Within DFT (r2SCAN), an O atom (bonded to 2 In and 1 Ga; 3.10 Å from the defect) at an O vacancy (charge 0; the missing O was bonded to 2 In and 1 Ga; nearest metals Ga at 1.5 Å, In at 1.8 Å, In at 2.5 Å, Ga at 3.4 Å and Zn at 3.5 Å) in amorphous oxide with a metal composition of In:Ga:Zn = 3:1:2 (remark: not checked against measurements; a learned potential made the glass; with the core hole its sign may differ) is found to have an initial-state oxygen 1s core-electron binding energy minus its mean value in the film without defects of -0.35 eV and an O 1s binding energy shift without final-state effects, relative to the same atom in the absence of the defect of 0.10 eV.
Within hybrid DFT (HSE06), the (Vac_Si–C_Si) defect complex in beta-silicon nitride (charge 0, spin 1, about C1 symmetry, nucleus: N with 1 N at 1.37 Å and 2 Si at 1.84 to 1.85 Å, 3.71 Å from the atom with the most spin) (remark: the ground state is unsure) is found to have a smallest-magnitude principal value of the ¹⁴N hyperfine tensor of 4.32 MHz, a principal component of A(¹⁴N) with the second-largest magnitude of 4.54 MHz, a ¹⁴N hyperfine A-tensor eigenvalue with the largest absolute value of 38.1 MHz and a core-polarization correction to the ¹⁴N Fermi-contact hyperfine coupling of -11.0 MHz.
Within transition-state theory on r2SCAN+rVV10, (1-ethyl-1,4-cyclohexadiene)(ethylbenzene)ruthenium adsorbed on a full inhibitor layer of butanal (bound by butanal → C4H7O* + ½ H2; 5.6 per nm²) on bare (100) face of TiN (1.78 nm² cell, gas at 10 Pa) (remark: not checked against measurements; its electronic state is in doubt; with estimated vibrations) is found to have a log10(equilibrium coverage) of the molecularly adsorbed species at 250 °C, as a fraction of sites and with reactions neglected of -10.3.
Within scalar-relativistic ωB97M-V, an isolated pair of neutral B and V atoms (lowest electronic state found, spin-unrestricted) (remark: unlike r2SCAN's) is found to have a net unpaired electron count at an internuclear distance of 0.125 Å of 2, a net unpaired electron count at an internuclear distance of 0.15 Å of 2, a net unpaired electron count at an internuclear distance of 0.2 Å of 2, a net unpaired electron count at an internuclear distance of 0.25 Å of 2, a net unpaired electron count at an internuclear distance of 0.3 Å of 2 and a net unpaired electron count at an internuclear distance of 0.35 Å of 2.
Within r2SCAN with half a core hole, an O atom (neighbours Ga at 1.86 Å (which has 4 O), Ga at 1.95 Å (4 O), In at 2.05 Å (5 O)) in underdense amorphous InGaZnO4 of density 4.75 g/cm³ (defect-free, quenched sample 1, 1 eV broadening, energy scale calibrated to ZnO's measured peak) (remark: such values missed their lab check; a learned potential made the glass) is found to have a leading-edge position of the O K-edge XAS at σ_abs = 0.25 Mb of 532.02 eV, an O K-edge XAS centroid (528–548 eV) of 538.84 eV, a location of the 1st of 2 maxima in the O K-edge absorption cross-section of 535.7 eV and an O K-edge XAS peak position (peak 2 of 2) of 538.3 eV.
the abstraction reaction RhCl(PF3)2 + H → Rh(PF3)2 + HCl in the gas phase was studied in r2SCAN-D4//ωB97X-D3(BJ) (remark: the same calculation in ωB97M-V missed its lab check on transition metals' reaction enthalpies), where its ΔH_rxn at 298 K equals -53.3 kJ/mol.
Within HSE06-D3(BJ)//r2SCAN+rVV10, the reaction O-Si(OEt)3* + H2O → O-Si(OH)(OEt)2* + EtOH (co-reactant's ligand exchange; following O-H* + Si(OEt)4 → O-Si(OEt)3* + EtOH; the grafted Si is bonded to one O of the surface) on α-cristobalite SiO2(101) with 4.9 single silanols per nm² (1.63 nm² cell) (remark: not checked against measurements) is found to have an adsorption energy prior to reaction, negative for binding of -0.74 eV, an E(separated products) − E(separated reactants) of 0.29 eV, an energy change from the separated reactants to the separated products, at the energetically preferred site found of 0.12 eV, a reaction energy excluding product desorption (separated reactants to adsorbed products) of 0.00 eV and a desorption energy of the volatile product of 0.29 eV.
Within r2SCAN-D4//PBE0-D3(BJ), the gas-phase reaction Ni(guan)2 → Ni(guan) + guan (guan: N,N'-diisopropyl-2-dimethylamidoguanidinato) (remark: not checked against measurements; a ground state's spin is unsure) is found to have a bond dissociation energy at 298 K (as an enthalpy) of 367.2 kJ/mol.
Within harmonic transition-state theory on RPBE//rev-vdW-DF2, the reaction Al(iPr-amd)Cl* → AlCl* + iPr-amd* on Al/Co-terminated CoAl(110) (iPr-amd: N,N'-diisopropylacetamidinate) (remark: the program warned about an electronic state) is found to have a log10(k1/s⁻¹), forward step, T = 200 °C of -4.0, a log10(k1/s⁻¹), forward step, T = 300 °C of -1.4 and a log10(k1/s⁻¹), forward step, T = 400 °C of 0.4.
An N atom (bonded to H and 2 Si, and to Mo of the surface) of intact adsorbed SiMe3(NHSiMe3) on pristine molybdenum (110) substrate (coverage 0.89 per nm²) was studied in RPBE ΔSCF on r2SCAN+rVV10 geometries (remark: its lab check passed, but had no case like this), where its EB(N 1s) (EF = 0, calibrated to one experimental line) equals 398.45 eV.
Within DFT (r2SCAN), an O atom (bonded to 1 In and 3 Zn; 2.61 Å from the defect) at an O vacancy holding two H (charge +2; as one H on metal and a hydroxyl; the missing O was bonded to 1 In and 3 Zn; nearest metals Zn at 1.9 Å, Zn at 2.2 Å, In at 2.3 Å, Zn at 2.8 Å and Zn at 3.1 Å) in In-Zn-O in the amorphous phase (In:Zn at. ratio 1:5) (remark: such values missed their lab check; a learned potential made the glass; the sign means little, as η is near 1) is found to have an electric quadrupole coupling constant C_Q of the O-17 nucleus of -1.36 MHz and an EFG tensor asymmetry of 0.92.
Within ωB97X-D3(BJ), the transition state of the gas-phase reaction CH3CH2SH + SiF(OSiH3)3 → HF + Si(OSiH3)3(SCH2CH3) (singlet path; second reactant: a molecular model of a fluoride; surface modeled: silica) is found to have an interatomic distance R(Si-S) of the incipient bond of 2.25 Å and a MBO of the forming Si–S bond of 0.80.
the gas-phase dissociative electron attachment e⁻ + Te(OMe) → Te⁻ + OCH3 was studied in ωB97M-V//ωB97X-D3(BJ) (remark: not checked against measurements), where its thermodynamic energy threshold E_thr at 0 K equals 0.17 eV.
Within r2SCAN+rVV10//rev-vdW-DF2, NH2 on N-precovered Ru(0001) (5.9 N/nm²) (1.02 nm² cell) (remark: the same calculation in rev-vdW-DF2 missed its lab check on clean surfaces) is found to have a reaction energy of formation from gaseous NH3 and gaseous H2 of -0.64 eV and a change in adsorption energy relative to the clean surface (positive = weaker binding) of 0.17 eV.
Within harmonic transition-state theory on rev-vdW-DF2, surface decomposition of AlH(CH3)2Cl* to Al(CH3)2Cl* + H* on the Al termination of Al3Ti(110) (remark: this method missed its lab check on barriers; no saddle was found on the path) is found to have a log10(k1/s⁻¹), forward step, T = 200 °C of 12.0, a log10(k1/s⁻¹), forward step, T = 300 °C of 12.4 and a log10(k1/s⁻¹), forward step, T = 400 °C of 12.7.
Within LC-ωPBE-D3(BJ)/SMD//B3LYP-D4, Si–O scission in Si(OH)3-OH(aq) by HF + H3O⁺ (3 further explicit waters, etchant at 1 mol/L, its parts already together, associative path) (remark: this method missed its lab check; the change with temperature is unreliable) is found to have a log10 of the Eyring rate constant per bond (s⁻¹) at 80 °C and 1 M preassociated etchant of 1.8.